Simulation summary

YInO3 (Pm) / r2SCAN meta-GGA / formation enthalpy: -2.8 eV per atom
dicesium tin hexaiodide double perovskite, (111) surface plane, 7.0 Å thin film / PBE0@PBE / theoretical minimum direct band gap: 2.201 eV
rhombohedral AlBiGaSb (R3m, rhombohedral), (11-20) surface plane, 6.7 Å thin film / HSE06+D3(BJ) / electron affinity (EA): 4.5 eV
PbSc2, thin film exposing the (10-10) face, thickness of about 9 Å, with substitution of the outermost Sc by Y / DFT (PBE) / density of electronic states g(E) within roughly 0.2 eV on either side of the Fermi level: 1.574 states/eV per atom
orthorhombic diniobium pentoxide (Nb2O5) (Pmmn, orthorhombic) / DFT (PBEsol) / formation enthalpy: -2.7 eV per atom; vs experiment: Nb2O5 (phase not stated): formation enthalpy = -1945.4 kJ/mol
In4AlGa3S3Se5 (Pm) / DFT-LDA / mean atomic volume: 25 Å³ per atom
A15 Mo3Si (Pm-3n), neutral O interstitial, 32-atom cell, Mo-rich / DFT (PBEsol) / formation enthalpy: 1.0 eV
hexagonal ordered Hf0.5Ti0.5N (P-6m2, hexagonal), (11-20) surface plane, 6.0 Å thin film / DFT-LDA / mean NN distance: 2.020 Å / slab thickness d between the centres of the outermost atoms: 4.557 Å / minimum atomic pair distance r_min: 1.940 Å
trigonal MoS3Se5W3 (P3m1, trigonal), neutral vacancy on the Se sublattice (site 5 of 5), 36-atom simulation cell / HSE06@PBE / theoretical energy of the lowest unoccupied state relative to the highest occupied state: 0.652 eV
parkerite-type Bi2Pd3Se2 / PET-OMAD-S (machine-learned potential) / mean atomic volume: 21 Å³ per atom
trigonal ordered WS0.5Se1.5 (P3m1, trigonal), Cl incorporated on the Se sublattice (site 2 of 3), 1 in every 12 substituted / DFT (PBE) (remark: doubtful: the cell may not be fully relaxed) / total magnetic moment per cell: 0.260 μ_B / maximum local spin moment: 0.072 μ_B
zincblende zinc monosulfide (F-43m, cubic), As incorporated on the S sublattice, 1 in every 16 substituted / DFT (PBEsol) (remark: doubtful) / ΔE_sub: 2.6 eV
monoclinic magnesium metasilicate (MgSiO3) (C2/m, monoclinic), (100) surface plane, 12.3 Å thin film / vdW-DF (remark: doubtful: it includes the strain energy of another functional's geometry) / surface energy: 0.4 J m⁻²
monoclinic Ni3Pt2 (C2/m, monoclinic), (001) surface plane, 12.6 Å thin film / vdW-DF-cx / theoretical VBM–CBM gap: 0.0 eV
orthorhombic zirconium(IV) silicate (ZrSiO4) (Imm2, orthorhombic), neutral vacancy on the O sublattice (site 2 of 4), 36-atom simulation cell / DFT (PBEsol) / theoretical largest energy gap near the Fermi level: 4.383 eV / theoretical energy of the lowest unoccupied state relative to the highest occupied state: 4.383 eV; vs experiment: undoped ZrSiO4 (body-centred tetragonal, I41/amd): band gap = 6.5 eV (approximate)
Cu2Sb, (001) film, about 12 Å thick, with Pb for the outermost Sb / r2SCAN meta-GGA / work function φ: 4.1 eV
rhombohedral Sb2Se2Te (R3m, rhombohedral), isolated sheet, 3L / HSE06@PBE (remark: doubtful) / electron affinity (EA): 5.2 eV
α-gallium sesquioxide, (0001) surface plane, 9.0 Å thin film / HSE06@PBE / theoretical minimum direct band gap: 4.678 eV; vs experiment: bulk Ga2O3 (corundum, R-3c): smallest direct gap = 5.32 eV
Nb3NiZn (I4mm), (110) surface, 9.3 Å film / DFT (PBE) / mean NN distance: 2.626 Å / slab thickness d between the centres of the outermost atoms: 7.346 Å / minimum atomic pair distance r_min: 2.514 Å
titanium diantimonide (TiSb2), thin film exposing the (101) face, thickness of about 11 Å, with substitution of the outermost Sb by Al / DFT-LDA / work function φ: 4.3 eV
tetragonal AlAs3In2 (I-4m2, tetragonal), (100) surface plane, 8.4 Å thin film / optB88-vdW / electron affinity (EA): 3.9 eV
Co3NiSi4 (R3), neutral Si vacancy (next to 6 Co, 1 Ni and 6 Si), 32-atom cell / DFT (PBE) / mean outward NN displacement Δr around the defect: -0.015 Å / greatest distance moved by any host atom: 0.123 Å
monoclinic Ge3Pd3PtSiZr4 (Pm, monoclinic) / DFT (PBE) / average distance from Si to its 9 nearest neighbors: 2.685 Å / average distance from Ge to its 9 nearest neighbors: 2.725 Å
Ta2AgCu3 (P3m1) / WC / density of electronic states g(E) within roughly 0.4 eV on either side of the Fermi level: 0.575 states/eV per atom